DFT results

DFT-LDA predicts that GeSn7 (P-43m) has a calculated energy band gap of 0.0 eV.